Calculated properties

At the DFT (PBEsol) level, TaCoSi [F-43m] (remark: doubtful) shows a hole mass (harmonic mean over directions) of 0.678 m_e. According to DFT (PBEsol), AcRb₂S₄Y [P2/m, #10] has a hole mass (harmonic mean over directions) of 0.640 m_e, a shear modulus (Hill average) of 24.08 GPa, a Young's modulus (Hill average) of 60.51 GPa, a Poisson's ratio (Hill average) of 0.256 and a longitudinal speed of sound in a polycrystal of 4.098 km/s. According to r2SCAN+rVV10, LiNa₂S₄Sb [P4̄2m, #111] (remark: doubtful) has a hole mass (harmonic mean over directions) of 3.697 m_e. At the DFT (LDA) level, GaLi₃O₈P₂ [C2/m, #12] shows a hole mass (harmonic mean over directions) of 1.814 m_e. At the DFT (LDA) level, GaAlN2 [P3m1] (on the lattice of InAlN2) shows a hole mass (harmonic mean over directions) of 0.506 m_e. At the mTASK level, AlO₄ScZn [R3m, #160] (remark: doubtful) shows a hole mass (harmonic mean over directions) of 1.869 m_e. At the WC level, F₈SiSr₂ [C2/m, #12] (remark: doubtful) shows a hole mass (harmonic mean over directions) of 2.604 m_e. At the DFT (r2SCAN) level, NbO₄Sc [I4₁/a, #88] shows a hole mass (harmonic mean over directions) of 1.854 m_e. According to TASK, GeSSe [I2₁2₁2₁, #24] (remark: doubtful) has a hole mass (harmonic mean over directions) of 1.425 m_e. At the DFT (r2SCAN) level, MgO₆WZn₂ [R3, #146] shows a hole mass (harmonic mean over directions) of 1.856 m_e, a shear modulus (Hill average) of 77.32 GPa, a Young's modulus (Hill average) of 199.2 GPa, an elastic constant C11 of 281.7 GPa and an elastic constant C12 of 120.4 GPa. At the TASK level, Ba2ScTaO6 [P4/mmm] (remark: doubtful) shows a hole mass (harmonic mean over directions) of 0.802 m_e. According to EV93, RbNaPtH2 [R3m] (remark: doubtful) has a hole mass (harmonic mean over directions) of 2.675 m_e. At the SCAN+rVV10 level, MgPRb [P4/nmm, #129] shows a hole mass (harmonic mean over directions) of 0.754 m_e. According to r2SCAN+D4, AlSbSiSe [P3m1] has a hole mass (harmonic mean over directions) of 0.395 m_e. At the DFT (r2SCAN) level, As₂CaCs₂Mg [P4̄m2, #115] (remark: doubtful) shows a hole mass (harmonic mean over directions) of 1.900 m_e. According to DFT (r2SCAN), AsLaO₃ [R3m, #160] (remark: doubtful) has a hole mass (harmonic mean over directions) of 4.345 m_e.